Computed values

[DFT-r2SCAN] WCo intermetallic (space group No. 166), (10-10) surface plane, 5.4 Å thin film: density of states N(E) averaged over approximately EF ± 0.2 eV = 0.905 states/eV per atom, spin polarisation near the Fermi level = -14.60 %, maximum spin magnetic moment on a single atom = 1.684 μB
[DFT-r2SCAN] LaIrZn, (11-20) film, about 11 Å thick, with Pt for the outermost Ir: density of states N(E) averaged over approximately EF ± 0.2 eV = 0.627 states/eV per atom